compound & space group & case & experiment & functional & remark & result \\
\hline
intermediate in the aqueous oxidation of the Si-Si bond of Si(OH)3-SiH3 (a cluster model of silicon) by HO2⁻ & - & 2 further explicit waters, etchant at 1 mol/L, multistep oxidation; at this point: adduct & - & ωB97M-V/SMD//B3LYP-D4 & - & WBI(Si–Si_leaving) 0.82; IAO atomic charge at the Si centre 1.53 e; IAO atomic charge on the departing Si atom 0.25 e \\
WO2I2 on Si-terminated tetragonal WSi2(112) & - & - & - & RPBE//rev-vdW-DF2 & the same calculation in rev-vdW-DF2 missed its lab check; the surface itself rearranges; some starts fell apart, so it may be short-lived & adsorbate binding energy (negative = attractive) -1.50 eV; reaction energy to form it from solid tungsten and gaseous HI, H2O and H2 -2.47 eV \\
gaseous SeCl(NMe2) & - & name: chloro(dimethylamido)selenium & - & CCSD(T)//ωB97X-D3(BJ) & not checked against measurements & ionization energy without geometry relaxation 8.79 eV; adiabatic ionization potential 8.22 eV; adiabatic electron affinity (AEA) with the anion as a loose complex of fragments 1.61 eV; vertical photodetachment energy of the anion (loosely associated fragments) 4.15 eV \\
zinc-blende GaP & - & Ge at the P position (GeP) & GaP (F-43m): defect level below the conduction band 0.204 eV (for Ge, donor), defect level below the conduction band 201.5 meV (for Ge, donor), defect level above the valence band 257 meV (for Ge, acceptor); GaP (zincblende, F-43m): defect level above the valence band 0.265 eV (for Ge, acceptor, P site) & DD-RSH-CAM & this method missed its lab check & trap level E_t − E_v (+1/0) 0.20 eV; trap depth E_c − E_t (+1/0) 2.11 eV; trap level E_t − E_v (0/-1) 0.51 eV; trap depth E_c − E_t (0/-1) 1.80 eV \\
gas-phase dissociative ionization e⁻ + Ti(NH2)2(NMe2)2 → Ti(NH2)2(NMe2)⁺ + NMe2 + 2 e⁻ & - & - & - & ωB97M-V//ωB97X-D3(BJ) & not checked against measurements & minimum energy thermochemically required for the reaction at 0 K 9.26 eV \\
monoclinic HfO2 & P21/c & Tc on Hf's site, net spin 3 μB at charge 0 and 2 μB at charge -1 & - & DFT-r2SCAN & such values missed their lab check & Franck–Condon shift d_FC in charge state 0, from the geometry of charge state -1 0.78 eV; Huang-Rhys parameter for charge state 0, from the relaxed geometry of charge state -1 14; effective vibrational quantum ħΩ at charge 0 along the generalized coordinate Q between charge states 0 and -1 46 meV; Franck–Condon shift d_FC in charge state -1, from the geometry of charge state 0 0.76 eV; Huang-Rhys parameter for charge state -1, from the relaxed geometry of charge state 0 14; effective vibrational quantum ħΩ at charge -1 along the generalized coordinate Q between charge states 0 and -1 45 meV \\
a-In–Ga–Zn–O with cation ratio In:Ga:Zn = 1:3:6 & - & Ga atom (bonded to 4 O; 2.40 Å from the defect) at interstitial H (charge +1; as a hydroxyl; nearest metals Ga at 2.4 Å, Zn at 2.4 Å, Zn at 2.6 Å, Ga at 3.2 Å and Zn at 3.4 Å) & - & DFT-r2SCAN & not checked against measurements; a learned potential made the glass; without the cell's charged background, about 0.2 eV higher per unit of positive charge; with the core hole its sign may differ & initial-state Ga 1s core-level binding energy shift relative to the Ga average in the defect-free film 0.11 eV; change in the atom's initial-state Ga 1s binding energy on introducing the defect 0.37 eV \\
Si-I & - & Er at a substitutional site (ErSi), chemical potentials referenced to the elemental phases & - & r2SCAN with HSE06 band edges & not converged with the cell's size; the guest's 4f shell is frozen; not checked against measurements & midgap formation energy 2.46 eV; energetically most favorable charge state, Fermi level halfway between VBM and CBM 0.00 e \\
reaction Ta((CH3)3CN)(N(CH3)2)2* → Ta((CH3)3CN)(N(CH3)2)* + N(CH3)2* on Al-terminated Al3Ta(110) & - & - & - & rev-vdW-DF2 & this method puts whole depositions too far uphill & reaction energy for separately adsorbed reactants and products -0.33 eV \\
dissociation of SiCl3N(CH3)2* into SiCl2N(CH3)2* and Cl* on Si-terminated hexagonal MoSi2(10-11) & - & - & - & optB88-vdW//rev-vdW-DF2 & not checked against measurements & reaction energy for separately adsorbed reactants and products -1.04 eV \\
gaseous AlH2(OH) & - & name: dihydrido(hydroxo)aluminium & - & PBE0-D3(BJ)//ωB97X-D3(BJ) & not checked against measurements; the ion is at best metastable & adiabatic electron affinity (AEA) 0.18 eV; vertical detachment energy of the anion 0.88 eV \\
Si3N4 on polar Al0.25Ga0.75N surfaces & - & N atom (bonded to 1 Si at 1.94 Å and 3 Ga at 1.97 to 2.13 Å; 1.9 Å from the defect's centre; 0.6 Å into the Al0.25Ga0.75N from the interface at the N face (000-1) of Al0.25Ga0.75N) at a Si dangling bond (backed by three N) (charge +1; 0.6 Å into the amorphous Si3N4 from the interface at the N face (000-1) of Al0.25Ga0.75N) in a stack & - & r2SCAN ΔSCF on HSE06 geometries & atoms' shifts narrowly missed their lab check; one small model of the interface & N 1s CLS vs. the mean BE in the defect-free Al0.25Ga0.75N interior 1.02 eV \\
the reaction CH2C(O)CHO* + O* → CH2C(O)CO* + OH* on Cu(111) & - & - & - & optB88-vdW//rev-vdW-DF2 & the same calculation in rev-vdW-DF2 missed its lab check & activation barrier with respect to the separately adsorbed reactants 1.30 eV \\
θ-CuAl2 & I4/mcm, No. 140 & Re at the Cu position (ReCu) & - & DFT-PBEsol & not checked against measurements & lowest principal value of the force dipole tensor (positive when it dilates the crystal) 3.4 eV; middle principal value of the elastic dipole tensor P_ij (positive = expands the crystal) 4.9 eV; largest principal value of the elastic dipole tensor (positive for lattice expansion) 4.9 eV \\
O vacancy near the interface of SiO2 on relaxed Si0.25Ge0.75(001) & - & 0.1 Å into the Si0.25Ge0.75 from interface 1, total charge 0, reaction: Si-Si + H2 → Si-H + H-Si & - & r2SCAN+rVV10 + transition-state theory with a kT/h prefactor & one path at one site in one model; not checked against measurements & log10 k_−1 (k_−1 in s⁻¹, reverse step, ZPE-corrected) at 125 °C -6.5; log10 k_−1 (k_−1 in s⁻¹, reverse step, ZPE-corrected) at 400 °C 1.6 \\
gaseous SeF3⁺ & - & singlet, cation of: selenium trifluoride & - & ωB97X-D3(BJ) & - & net Hirshfeld charge on the Se atom 1.02 e; Hirshfeld net atomic charge on each fluorine -0.01 e \\
an isolated pair of neutral Ni and Rh atoms & - & lowest electronic state found, spin-unrestricted & - & scalar-relativistic r2SCAN & - & ⟨S²⟩ at 0.7 Å 3.75; ⟨S²⟩ at 0.8 Å 3.76; ⟨S²⟩ at 0.9 Å 3.76; ⟨S²⟩ at 1 Å 3.76; ⟨S²⟩ at 1.1 Å 3.76; ⟨S²⟩ at 1.2 Å 0.82 \\
cubic W & Im-3m, No. 229 & H at a vacancy trap site, H coordination: 5 W, incl. E_f(vacancy), H source: H2 gas & - & DFT-r2SCAN & not checked against measurements & E_sol (no ZPE) 3.22 eV \\
gamma-TiAl & - & - & - & r2SCAN with spin–orbit coupling & not checked against measurements & ballistic conductance per unit area across the (001) plane 0.707 ×10¹⁵ S/m²; ballistic conductance per unit area across the (100) plane 0.838 ×10¹⁵ S/m²; ballistic conductance per unit area across the (110) plane 0.852 ×10¹⁵ S/m²; ballistic conductance per unit area across the (101) plane 0.838 ×10¹⁵ S/m²; ballistic conductance per unit area across the (111) plane 0.853 ×10¹⁵ S/m²; mean ballistic G/A, averaged over all planes 0.827 ×10¹⁵ S/m² \\
gaseous SiEt(NMe2)3⁺ & - & doublet, cation of: tris(dimethylamino)(ethyl)silane & - & ωB97X-D3(BJ) & - & min. Hirshfeld spin pop., single NMe2 ligand 0.00; max. Hirshfeld spin on one NMe2 ligand 0.55 \\
aqueous conversion of [MoO2(C2HO4)2(H2O)2] (octahedral, singlet, ligand bound by 2 carboxyl O, protonated at carboxyl O ×2) to [MoO2(C2HO4)2(H2O)] (octahedral, singlet, ligand bound by 3 carboxyl O, protonated at carboxyl O ×2) & - & balanced by liquid water; ligand, in any protonation state: oxalate & - & ωB97M-V/SMD//B3LYP-D4 with 12 explicit outer waters and a learned potential's vibrations & not checked against measurements; unsure by about 10 kJ/mol; a species often fell apart among outer waters & standard Gibbs free energy change at 25 °C 2.0 kJ mol⁻¹ \\
2H-MoS2 & P63/mmc & K on Mo's site, in the growth that favours it most, with chemical potentials relative to the elements of -2.29 eV for K and -2.79 eV for Mo & - & r2SCAN+rVV10 with HSE06 band edges & a lower state may be missing; not checked against measurements & E_f(q = -3, E_F = E_VBM) 9.35 eV \\
In2O3 (Ia-3) with Si on 3.12% of the In sites (9.5×10²⁰ cm⁻³) & - & periodic array of neutral dopants, site beside 6 O, at the undoped r2SCAN lattice, site symmetry -3, no spin-orbit coupling & - & HSE06 on r2SCAN geometries & this method missed its lab check; another form is close in energy, and other methods may prefer it & absorption-edge blueshift of the pristine host in the rigid-band approximation (RBA) at equivalent electron doping 1.213 eV; electron optical mass (pristine host, rigid-band model, same carrier concentration) 0.375 mₑ; unscreened plasmon energy of the undoped host at matched electron density in the rigid-band approximation (RBA) 1.87 eV \\
amorphous In-Ga-Zn oxide (In:Ga:Zn = 3:2:1) & - & O atom (bonded to 2 In, 1 Ga and 1 Zn; 3.74 Å from the defect) at interstitial H (charge -1; as a hydroxyl; nearest metals Zn at 2.3 Å, In at 2.5 Å, Ga at 2.6 Å, In at 2.8 Å and In at 3.4 Å) & - & HSE06 on r2SCAN geometries & such values missed their lab check; a learned potential made the glass; it may ionize in a larger cell; metals trap two of the electrons, and in HSE06 such forms are almost never as stable as charge +1 & oxygen-17 quadrupolar coupling C_Q -3.70 MHz \\
Br atom loss from gas-phase TeO2Br2⁻ to give TeO2Br⁻ & - & - & - & ωB97M-V//ωB97X-D3(BJ) & not checked against measurements & dissociation energy at 0 K 0.92 eV \\
amorphous In-Ga-Zn oxide (In:Ga:Zn = 2:2:1) & - & In atom (bonded to 6 O at 2.05 to 2.39 Å), defect-free, quenched sample 3 & - & LAK on r2SCAN geometries & such values missed their lab check, which had only other elements; a learned potential made the glass & C_Q(¹¹⁵In) 219 MHz \\
free-standing (-111) slab of monoclinic (P21/c) HfO2 with 6 cation layers & - & clean surfaces, 2 Gd substituting for Hf and 1 O vacancy per 44 Å² cell, dopants in the surface cation layer & - & one-shot HSE06 on r2SCAN+rVV10 orbitals and geometries & not checked against measurements & dissolution energy of bixbyite Gd2O3 with displaced host cations forming monoclinic HfO2 -0.424 eV per Gd \\
yttrium-doped ZrO2 in the polar Pca2_1 phase, Y on 6.25% of cation sites with compensating V_O on 1.56% of O sites & - & biaxially strained (+1%) (111) film, single Zr30Y2O63 SQS, coherent polarization reversal through the tetragonal structure & - & r2SCAN+rVV10 & - & cell volume per cation at the saddle point 34.50 Å^3; calculated band gap (at the transition state) 4.05 eV \\
a-In–Ga–Zn–O with cation ratio In:Ga:Zn = 1:1:4 & - & Ga atom (bonded to 4 O; 3.85 Å from the defect) at interstitial H (charge -1; as a hydroxyl; nearest metals Ga at 2.5 Å, Zn at 2.7 Å, In at 2.8 Å, Ga at 3.4 Å and Zn at 3.6 Å) & - & HSE06 on r2SCAN geometries & such values missed their lab check; a learned potential made the glass; metals trap two of the electrons, and in HSE06 such forms are almost never as stable as charge +1; includes a lasting rearrangement of the glass & C_Q(⁷¹Ga) -17.4 MHz \\
PtSi & Pnma & randomly placed Si vacancies, 12.0 per 100 lattice sites, or 24% of the Si sites & - & DFT-PBEsol & the perfect host distorts too; a cell changed shape, which a film might not allow & d_min(Si–Si) 2.59 angstrom; closest Si···Pt contact 2.30 angstrom; d_min(Pt–Pt) 2.59 angstrom \\
Pbcn-phase HfO2 with Ce substituting 6.25% of the cations & - & coherent with the (001) plane of the polar phase at -1% biaxial strain, in its own most stable orientation, one SQS supercell (Hf30Ce2O64) & - & r2SCAN+rVV10 & not checked against measurements & ΔE vs. polar Pca21 film 58.0 meV per formula unit \\
gas-phase dissociative ionization e⁻ + tBuBr → CH3CBr(CH2)CH3 + H⁺ + 2 e⁻ & - & parent molecule: tert-butyl bromide & - & PBE0-D3(BJ)//ωB97X-D3(BJ) & - & minimum energy thermochemically required for the reaction at 0 K 17.70 eV \\